Calculated properties

According to TASK, an As vacancy near the heterointerface of Al0.25Ga0.75As grown pseudomorphically on GaAs(001) (9.2 Å deep in GaAs, measured from interface 1, 4-fold coordinated by Ga) (remark: one site in one model; one charge is only metastable; the same calculation in HSE06 missed its lab check) has a (+3/+2) charge transition level above the VBM of GaAs of -0.05 eV, a (+3/+1) charge transition level above the VBM of GaAs of -0.22 eV and a (+2/+1) charge transition level above the VBM of GaAs of -0.38 eV.
At the RPBE//r²SCAN+rVV10 level, the reaction SiH3* → SiH2* + H* (decomposition of an adsorbed fragment; the group's H moves to a surface P atom that is three or more bonds from its site, and its Si atom bonds to a surface In atom that is two bonds from its site) at two bonded surface atoms (In-SiH3 and P-H) on otherwise adsorbate-free InP(110) surface (1.47 nm² simulation cell) (remark: not checked against measurements) shows an E_rxn of 0.66 eV and an E_rxn to the product, at the best site located of 0.40 eV.
According to r²SCAN ΔSCF on r²SCAN+rVV10 geometries, a surface O atom (bonded to 2 Al, and to Si of the adsorbate; 0.1 Å above the adsorbate-free surface's top heavy atom) beside reacted SiMe2Cl2 (split into C2H6ClSi (on O) and Cl (on Al)) on bare α-Al2O3(0001) (coverage 0.73 per nm²) (remark: its lab check passed, but had no case like this; other products may be lower) has an E_B(O 1s) (adsorbate-free surface E_vac = 0, calibrated to one experimental line) of 536.99 eV, an O 1s CLS relative to the substrate component of 1.65 eV, an O 1s core-level shift excluding final-state screening, relative to the same line of the substrate of 1.50 eV and a core-hole screening contribution to the O 1s BE shift relative to the substrate signal of 0.15 eV.
At the r2SCAN level, a Cr substitutional on Si in zirconium disilicide (ZrSi2) [Cmcm, orthorhombic] (most stable of the symmetry-inequivalent sites, chemical-potential limits from the pure elements or the onset of spontaneous vacancies, other compounds neglected) (remark: not checked against measurements) shows a solution energy of Cr under Zr-rich conditions, relative to bulk Cr of 0.37 eV and a solution energy of Cr under Si-rich conditions, relative to bulk Cr of 1.16 eV.
At the RPBE level, substitutional Ta in ferrite (iron) (remark: this method missed its lab check) shows a diagonal component of the isotropic elastic dipole tensor, P_11 = P_22 = P_33 (positive for lattice expansion) of 8.8 eV.
At the transition-state theory on rev-vdW-DF2//r²SCAN+rVV10 level, the etch step *InCl2 + Cl2(g) → *InCl2-Cl + Cl (on 1 As and 1 In), where Cl is shared with In (Cl2 splitting its Cl-Cl bond; once the site has reacted with 2 Cl2) on unpassivated In0.5Ga0.5As(110) surface (in-plane supercell area: 1.46 nm2) (remark: not checked against measurements; a barrierless path may exist; a lower path may exist; a surface atom is also pulled from its site; the alloy is an ordered stand-in; the saddle may be that of another motion) shows a log10 of the rate in s⁻¹ at which a free site reacts over the barrier with the gas at 1 Torr, 600 °C of 4.0.
According to r2SCAN, CuZn [Pm-3m, cubic] ([100] tensile deformation with full transverse and shear relaxation) has an ε_trans along [010] at ε_axial = +1% of -0.5 %, an ε_trans along [010] at ε_axial = +2.5% of -1.2 %, an ε_trans along [010] at ε_axial = +3.1% of -1.4 %, an ε_trans along [010] at ε_axial = +3.8% of -1.7 %, an ε_trans along [010] at ε_axial = +4.4% of -2.0 % and an ε_trans along [010] at ε_axial = +5% of -2.3 %.
According to r²SCAN with HSE06 band edges, a Nb substitutional on Zr in polar orthorhombic zirconium dioxide (remark: less sure for a partly filled d or f shell; the carriers may be the host's own; a charge may not be stable; the host's gap may be too narrow; this method missed its lab check) has a (4-/-) defect level above the top of the valence band of 5.12 eV and a (4-/-) defect level below the bottom of the conduction band of 0.38 eV.
According to DD-PBE0 on HSE06 geometries, a Pt substitutional on Sn in rutile tin dioxide [P4_2/mnm, tetragonal] (charge +1, spin 1/2, about D2h symmetry, nucleus: Sn with 6 O at 2.06 to 2.07 Å, 5.87 Å from the atom with the most spin, mean of 4 alike) has a spin-up minus spin-down electron count in the atom's Voronoi cell of 0.000 electrons.
At the r²SCAN + harmonic transition-state theory level, a near-interface V_O at Si(001)/SiO2, interface model 3 (0.9 Å into the Si from interface 1, total charge 0, reaction: among the atoms of Si-Si + NH3, a step that breaks N-H and forms Si-H) (remark: one path at one site in one model; a more direct path may be much lower; only H's modes are counted; no tunnelling; not checked against measurements) shows a forward H/D kinetic isotope effect at 125 °C of 5.4, a forward H/D kinetic isotope effect at 400 °C of 2.8, a k_H/k_D for the reverse reaction at 125 °C of 2.0 and a k_H/k_D for the reverse reaction at 400 °C of 1.7.
According to ωB97X-D3(BJ), the gas-phase ligand exchange SiF2(CH2CH3)2 + Zn(C2H5)2 → SiF(CH2CH3)3 + Zn(C2H5)F has an interatomic distance R(Si-C) of the newly created bond in the first product of 1.87 Å, a Mayer bond order (MBO) of the newly formed Si–C bond in the first product of 1.09, a net atomic charge of Si in the first product by Hirshfeld partitioning of 0.43 e, a new Zn–F bond length in the second product of 1.76 Å, a Mayer bond index for the Zn-F bond formed in the second product of 0.79 and a Hirshfeld charge of the zinc atom in the second product of 0.56 e.
At the rev-vdW-DF2 level, CHCHCHCC* → CHCHCH* + C2* on the Al/Cu-terminated η2-CuAl(001) surface, indexed with b < c < a (remark: this method missed its lab check; the surface itself rearranges) shows an activation energy (E_a) relative to the adsorbed reactant state of 0.98 eV.
At the binary-encounter-Bethe (BEB) theory on G0W0 levels//ωB97X-D3(BJ) level, gaseous Ta(NtBu)(NMe2)2 (name: (tert-butylimido)bis(dimethylamido)tantalum) (remark: not checked against measurements) shows a total cross section for ionization by electron impact at 8 eV of 0.296 Å², a total cross section for ionization by electron impact at 10 eV of 1.67 Å², a total cross section for ionization by electron impact at 12 eV of 3.41 Å², a total cross section for ionization by electron impact at 15 eV of 7.46 Å², a total cross section for ionization by electron impact at 20 eV of 15.9 Å² and a total cross section for ionization by electron impact at 30 eV of 27.5 Å².
At the HSE06 level, a Sb interstitial defect in hexagonal germania (in the lowest-energy configuration along its migration path) (remark: a rival form or path lies close; not checked against measurements) shows a relaxation volume at charge +3, Fermi level at the top of the valence band of 13.4 Å^3 and a relaxation volume at charge +3, Fermi level at the bottom of the conduction band of 40.4 Å^3.
At the r²SCAN on r²SCAN+rVV10 geometries level, a C atom (bonded to 2 H and 2 C) of intact adsorbed butanal on bare W(110) (coverage 0.88 per nm²) shows a Bader atomic charge q(C) in the electronic ground state of 0.10 e, a Bader charge of C with the core hole (hole charge included) of -1.06 e and a Bader electrons gained by the adsorbate upon core-hole creation (overestimates the charge transfer) of 0.45.
According to rev-vdW-DF2, the bond-breaking step H2O* → OH* + hydrogen adatom on molybdenum (110) with a preadsorbed PF3 density of 3.6 nm⁻² (periodic surface cell of 1.12 square nanometres) (remark: this method missed its lab check on clean surfaces' barriers) has an activation energy (E_a) relative to the adsorbed reactant state of 0.49 eV, a reverse activation energy relative to the separately adsorbed products of 1.72 eV and a difference in gas-referenced transition-state energy between the covered and clean surfaces (covered − clean) of -0.24 eV.
According to optB88-vdW on rev-vdW-DF2 geometries, an ordered monolayer of the amine C4H11N (R-NH2 → RNH2*, R = butyl) on (110) face of bare tantalum (coverage 5.21 molecules nm⁻², 2 per surface cell) (remark: this kind of calculation missed its lab check; such changes were mostly too negative; noisy by about 0.05 eV) has a work function shift ΔΦ on coating of -2.98 eV.
According to HSE06 ΔSCF on r²SCAN geometries, the O atom (of those within 4 Å) whose 1s level changes most at an O vacancy holding one H (charge -1; with two electrons trapped on metals) in amorphous In-Ga-Zn oxide (In:Ga:Zn = 4:1:1) (remark: not checked against measurements; a learned potential made the glass; without the cell's charged background, about 0.2 eV higher per unit of positive charge; most sites may ionize in a larger cell; some sites aren't minima in HSE06; some sites include a lasting rearrangement of the glass; most sites are probably less stable than at charge +1) has a site-averaged O 1s CLS (23 sites, site BE minus mean O BE in the defect-free film) of -0.37 eV, a lowest of 23 site-resolved oxygen 1s binding-energy shifts, with the oxygen mean in the defect-free film taken as zero of -1.02 eV, an E_b(O 1s, highest of 23 sites) − E_b(O 1s, defect-free film mean) of 1.06 eV, a chemical shift of the O 1s binding energy with respect to its average in the defect-free film, averaged over the 3 O atoms bound to 2 In and 1 Zn of -0.87 eV, an average O 1s binding energy shift of the 6 O atoms coordinated by 3 In, with respect to the O average in the defect-free film of -0.76 eV and a chemical shift of the O 1s binding energy with respect to its average in the defect-free film, averaged over the 5 O atoms bound to 3 In and 1 Ga of -0.03 eV.
At the r2SCAN level, an O atom (bonded to 1 In, 2 Ga and 1 Zn; 3.30 Å from the defect) at an O vacancy with one H 3.1 Å away (charge -1; as H on metal; the missing O was bonded to 3 Ga; the metals nearest to the vacant site are Ga at 1.6 Å, Ga at 2.3 Å, Ga at 2.6 Å, Ga at 3.0 Å and Zn at 3.2 Å) in amorphous In-Ga-Zn-O (In:Ga:Zn = 1:4:1) (remark: not checked against measurements; a learned potential made the glass; it may ionize in a larger cell; metals trap two of the electrons, and in HSE06 such forms are almost never as stable as charge +1; includes a lasting rearrangement of the glass; without the cell's charged background, about 0.2 eV higher per unit of positive charge; with the core hole its sign may differ) shows an initial-state O 1s core-level binding energy shift relative to the O average in the defect-free film of 0.12 eV and an O 1s binding energy shift without final-state effects, relative to the same atom in the absence of the defect of -0.19 eV.
According to LAK with a full core hole on r²SCAN geometries, the O atom (of those within 4 Å) whose 1s level changes most at an O vacancy (charge +2) in amorphous Ga-Zn mixed oxide with a molar Ga-to-Zn ratio of 2:1 (remark: such values missed their lab check; a learned potential made the glass; some sites include a lasting rearrangement of the glass) has a 1σ(ΔE_centroid) for O K-edge absorption over 34 sites of 0.32 eV, a defect-induced shift of the O K-edge XANES centroid for the same atom (mean of the 14 sites with 2 Ga + 1 Zn coordination) of -0.09 eV, a defect-induced shift of the O K-edge XANES centroid for the same atom (mean of the 3 sites with 2 Ga + 2 Zn coordination) of -0.12 eV, a ΔE_centroid(O K-edge), defect minus pristine at the same atom, mean of 9 sites bonded to 3 Ga of -0.27 eV, a defect-induced shift of the O K-edge XANES centroid for the same atom (mean of the 3 sites with 3 Ga + 1 Zn coordination) of 0.05 eV and a defect-induced shift of the O K-edge XANES centroid for the same atom (mean of the 3 sites with 1 Ga + 3 Zn coordination) of -0.49 eV.
According to harmonic transition-state theory on rev-vdW-DF2, the reaction Pt(CH2CHCH2)2* → Pt(CH2CHCH2)(CH2CHCH)* + H* on Si-terminated PtSi(011) (axes b < a < c) precovered with 3.8 CH3 per nm² (1.58 nm² cell) (remark: this method missed its lab check on clean surfaces' barriers; the barrier may be too high, as the path starts above the reactants' lowest state; the layer rearranges into a higher form than its reference, and a lower one may exist; the barrier may be too low, as DFT didn't follow the whole path; may be too fast, as any rise to the separated fragments isn't counted) has a log₁₀ of the reaction probability per gas-surface collision at 300 °C, without blocking by the layer of 0.0.
At the rev-vdW-DF2 level, SiH3SiH on (010)-oriented NiSi with a mixed Ni/Si terminating layer (crystal axes chosen so that b < a < c) (remark: this method missed its lab check) shows a formation energy w.r.t. SiH4(g) + H2(g) of -1.66 eV.
According to r2SCAN, an O atom (neighbours In at 2.08 Å (which has 5 O), In at 2.12 Å (3 O), In at 2.15 Å (6 O); 2.79 Å from the defect) at an O vacancy (charge 0; the missing O was bonded to 3 In; nearest metals In at 1.8 Å, In at 2.0 Å, In at 2.6 Å, In at 3.5 Å and In at 3.8 Å) in amorphous In2O3 (remark: not checked against measurements; a learned potential made the glass; the structure isn't a minimum in HSE06; with the core hole its sign may differ) has an initial-state O 1s core-level binding energy shift relative to the O average in the defect-free film of -0.10 eV and an O 1s binding energy shift without final-state effects, relative to the same atom in the absence of the defect of 0.41 eV.
According to r2SCAN, a C substitutional on O complexed with a H interstitial defect in ordered Hf0.5Zr0.5O2 [Pc, monoclinic] (at an O site coordinated by 2 Hf and 2 Zr (mean distance 2.19 Å), magnetic moment 1 μB in charge state 0 and 0 μB in charge state -1, metastable configuration in charge state 0) (remark: one charge is never the lowest (negative U)) has a ΔQ (0/-1) of 2.67 amu^½ Å and a maximum ionic displacement between the 0 and -1 charge states of 0.20 Å.
According to r²SCAN+rVV10, the band of the antisymmetric N-C stretch of CH3 bonded to N (the higher in wavenumber of 2 such; 2 modes per cell) at the reacting site after the step Ti(NMe2)4 → Ti(NMe2)3* + NMe2* on p(2×2)-O on Ru(0001) at a quarter monolayer in hcp hollows (slab model with a cell area of 1.0 nm²) (remark: the product may have lower forms) has a mean bond distance of the stretching bonds of 1.446 Å and a Cartesian interatomic force constant along the bond of 19.7 eV/Å².
According to binary-encounter-Bethe (BEB) theory on G0W0 levels//ωB97X-D3(BJ), gaseous MoCpF2 (name: (cyclopentadienyl)difluoromolybdenum) (remark: not checked against measurements; a ground state's spin is unsure) has a total cross section for ionization by electron impact at 8 eV of 0.0128 Å², a total cross section for ionization by electron impact at 10 eV of 0.294 Å², a total cross section for ionization by electron impact at 12 eV of 1.01 Å², a total cross section for ionization by electron impact at 15 eV of 2.59 Å², a total cross section for ionization by electron impact at 20 eV of 6.38 Å² and a total cross section for ionization by electron impact at 30 eV of 12.1 Å².
According to PBEsol ΔSCF on HSE06 geometries, an Al atom (bonded to 6 O at 1.86 to 2.06 Å; bonded to the added O; 2.4 Å into the amorphous Al2O3 from the interface) at interstitial O (charge -2; 3.4 Å into the amorphous Al2O3 from the interface) in a stack of orthorhombic Hf0.5Zr0.5O2(100) slab supported on non-crystalline Al2O3 (remark: atoms' shifts narrowly missed their lab check; one small model of the interface; the alloy is an ordered stand-in; includes a wider rearrangement of the stack; a lower structure may be missing; the frozen core made Al's shifts 12% off in test molecules) has an Al 2p core-level shift (CLS) referenced to the same atom in the defect-free cell of -0.73 eV, an Al 2p core-level shift in the initial-state approximation, with respect to the same atom in the absence of the defect of -0.64 eV and a ΔE_B^final(Al 2p), screening term only, vs. the same atom without the defect of -0.09 eV.
According to r²SCAN with half a core hole, an O atom (of a hydroxyl; neighbours Ga at 2.15 Å (which has 5 O), In at 2.16 Å (5 O), In at 2.35 Å (6 O); H at 0.979 Å; 0.98 Å from the defect) at interstitial H (charge +1; as a hydroxyl; nearest metals Ga at 2.5 Å, In at 2.6 Å, In at 2.9 Å, Ga at 3.1 Å and Ga at 3.2 Å) in amorphous In-Ga oxide (In:Ga = 1:1) (1 eV broadening, energy scale calibrated to ZnO's measured peak) (remark: not checked against measurements; a learned potential made the glass) has an O K-edge absorption cross section at the 1st of 3 peaks of 0.73 Mb, an O K-edge absorption cross section at the 2nd of 3 peaks of 0.99 Mb and a σ_peak (O K-edge XAS, peak 3 of 3) of 1.39 Mb.
According to ωB97M-V/SMD//B3LYP-D4, the aqueous cleavage of the Ge-O bond of Ge(OH)3-OGe(OH)3 (a cluster model of GeO2) by F⁻ (4 further explicit waters, etchant at 1 mol/L, associative path) (remark: this method missed its lab check) has a product-complex free energy at 25 °C, referenced to the free reactants of -4.0 kJ/mol.
According to rev-vdW-DF2, CH4 adsorbed on Si-terminated tetragonal WSi2(112) precovered with 4.8 CH3 per nm² (1.24 nm² cell) (remark: this method missed its lab check on clean surfaces) has an energy of adsorption (negative = exothermic) of -0.13 eV and a ΔE_ads relative to the clean surface (positive = weaker adsorption) of 0.02 eV.
At the HSE06 level, a V_O carrying 2 extra H atoms near the amorphous SiO2/orthorhombic Hf0.5Zr0.5O2(100) interface (depth in a-SiO2 = 5.7 Å, relative to interface 1) (remark: one site in one model; one charge is only metastable; the passivant doesn't stay bonded at the defect; includes a wider rearrangement of the stack; this method missed its lab check) shows a defect charge transition energy (+3/+2) above the valence band edge of orthorhombic Hf0.5Zr0.5O2 of -0.53 eV.
At the HSE06 ΔSCF on r²SCAN+rVV10 geometries level, an N atom (bonded to 2 C and Zr; one of 2 alike) of intact adsorbed Zr(NMe2)4 on bare GaAs(110) (coverage 0.74 per nm²) (remark: its lab check passed, but had no case like this) shows an E_B(N 1s) (adsorbate-free surface E_vac = 0, calibrated to one experimental line) of 403.20 eV.